Compound & Space group & System & Functional & Remark & Result \\
\hline
MnNiN$_{2}$ (manganese nickel nitride) & I$\bar{4}$2d & $\mathrm{Fe_{Ni}}$, 1 in 8 & HSE06 & doubtful: it includes the strain energy of another functional's geometry & energy of substitution -0.51 eV \\
Al$_{10}$Pt$_{2}$WMoNb$_{2}$ & Fmm2 & - & PET-OMat-S (machine-learned potential) & - & bulk modulus B 146 GPa \\
YHBrI & P6$_{3}$mc & atomically thin sheet, 2 layers & rVV10 & - & energy of cleavage 0.31 J/m^2 \\
intermetallic Fe$_{5}$Al$_{6}$ & C2/m & $\mathrm{Cr_{Fe}}$ (8-fold site), 1 in 15 & PBEsol & - & cell length a 7.041 Å; length of lattice vector b 11.95 Å; c-axis lattice parameter 4.008 Å; average nearest-neighbor distance at the 8-coordinate dopant site 2.545 Å; ΔV$_{atom}$/V$_{atom}$ 0.619 % \\
VLuO$_{3}$ perovskite (100) surface & - & 8.3 Å film & HSEsol & doubtful: this k-mesh is coarse for a metal & EA 2.43 eV \\
AgCdGaTe$_{3}$ (silver cadmium gallium telluride) & Cc & - & PBEsol & - & mean atomic volume 31.3 Å^3/atom \\
YPd6Zn5 & - & (010) film, about 12 Å thick ({110} on the underlying tetragonal axes), with Li for the outermost Pd & r2SCAN & - & E$_{vac}$ − E$_{F}$ 3.73 eV \\
intermetallic ThIrAl (10$\bar{1}$0) surface & P$\bar{6}$2m & 12.3 Å film & r2SCAN & - & average distance from each atom to its closest neighbor 2.735 Å; extent of the slab's atomic coordinates along the surface normal 11.12 Å; shortest interatomic distance 2.568 Å \\
MoVSiGe$_{3}$ & Cm & - & PET-OMat-S (machine-learned potential) & - & mean atomic volume 14.7 Å^3/atom \\
A15 Nb3Ge & Pm-3n & Mg substituting for Nb, 16.7% Mg & AM05 & - & N(E) within ~0.4 eV of E$_{F}$ 0.703 states/eV per atom \\
Ru2RhPt & P4mm & (110) surface, 5.7 Å film & r2SCAN & - & γ$_{surf}$ 2.79 J/m^2 \\
CaSO$_{4}$ & I4$_{1}$/a & $\mathrm{In_{Ca}}$, 1 in 8 & r2SCAN & - & cell length a 4.860 Å; c-axis lattice parameter 11.68 Å; average nearest-neighbor distance at the 8-coordinate dopant site 2.530 Å; ΔV$_{atom}$/V$_{atom}$ 0.889 % \\
Si4CGe3 & P-4m2 & P substituting for Ge (site 1 of 2), 1 in 12 & r2SCAN & - & N(E) within ~0.4 eV of E$_{F}$ 0.134 states/eV per atom \\
Mg$_{6}$Bi$_{2}$N (magnesium bismuth nitride) & Fm$\bar{3}$m & - & HSE12s & - & N(E) within ~0.4 eV of E$_{F}$ 0.318 states/eV per atom \\
ScAu2Si & Cmcm & (001) surface, 3.5 Å film & HSE06 & - & calculated bandgap 0.00 eV \\
intermetallic TiCrMnAl & F$\bar{4}$3m & - & MACE-MPA-0 (machine-learned potential) & - & E$_{f}$ -0.19 eV atom⁻¹ \\
intermetallic Rh$_{3}$Ni$_{4}$ & I4/mmm & - & LDA & - & N(E) within ~0.4 eV of E$_{F}$ 1.769 states/eV per atom; spin polarization near E$_{F}$ -13.59 %; maximum spin magnetic moment on a single atom 0.458 μB \\
Ti2ZnSb3 & P-4m2 & Au substituting for Zn, 1 in 4 & HSE06 & - & energy of substitution 0.12 eV \\
BaSrSe2O6 & R-3 & neutral H interstitial, 30-atom cell & DSH & doubtful: differences from other cells or methods may come from unequal k-meshes, smearings or other settings & maximum spin magnetic moment on a single atom 0.182 μB \\
Nb2WRuO8 & Cmmm & - & PBEsol & - & E$_{f}$ -2.12 eV atom⁻¹ \\
α-ThSi2-type LaGe$_{2}$ & - & $\mathrm{As_{Ge}}$, 1 in 20 & PBEsol & - & energy of substitution -0.20 eV \\
Y3Sc2Sb3 & P63/mcm & Lu substituting for Y, 1 in 12 & HSE06 & - & energy of substitution 0.29 eV \\
Ti2PtNiSi2 & R3m & neutral Pt-on-Ti antisite (10-fold site), 24-atom cell, from the pure elements & WC & doubtful: it includes the strain energy of another functional's geometry & E$_{f}$ 3.53 eV \\
Sc3RhPt3 & R-3 & Zr substituting for Sc, 3.33% Zr & HSE06 & - & N(E) within ~0.4 eV of E$_{F}$ 0.388 states/eV per atom \\
intermetallic Ti$_{4}$In$_{3}$ & - & (0001) thin film, about 12 Å thick ({0001} on the underlying hexagonal axes), with Mg for the outermost In & r2SCAN & doubtful & E$_{vac}$ − E$_{F}$ 4.09 eV \\
intermetallic Nb$_{5}$W$_{3}$ & P4/mmm & $\mathrm{V_{Nb}}^{0}$ (site 1 of 3), 32-atom cell, Nb-rich & PBEsol & - & E$_{f}$ 4.92 eV \\
Ga$_{2}$Al$_{2}$SeTe$_{5}$ & P1 & - & mTASK & - & calculated bandgap 1.36 eV \\
K$_{2}$Te$_{3}$ (potassium telluride) & Pnma & $\mathrm{Bi_{Te}}$ (6-fold site), 1 in 24 & HSE12s & - & calculated widest gap in the density of states around E$_{F}$ 0.805 eV; calculated energy gap between occupied and unoccupied states 0.805 eV; net spin magnetization integrated over the cell 1 μB; maximum spin magnetic moment on a single atom 0.343 μB \\
Cu$_{2}$ZrTe$_{3}$ (copper zirconium telluride) & C2/m & $\mathrm{Br_{Te}}$ (next to 2 Cu and 2 Zr), 1 in 12 & HSE06 & - & N(E) within ~0.4 eV of E$_{F}$ 0.178 states/eV per atom \\
TaW2MoSe8 & P-6m2 & neutral W vacancy, 36-atom cell, from the pure elements & PET-OMAD-S (machine-learned potential) & doubtful: it includes the strain energy of another functional's geometry & E$_{f}$ 4.47 eV \\
ZnLi$_{2}$SiSeSTe$_{2}$ & P1 & - & WC & - & mean atomic volume 23.9 Å^3/atom \\
intermetallic NbAu$_{2}$ & I4/mmm & $\mathrm{V_{Au}}^{0}$, 27-atom cell & HISS & - & N(E) within ~0.4 eV of E$_{F}$ 0.559 states/eV per atom \\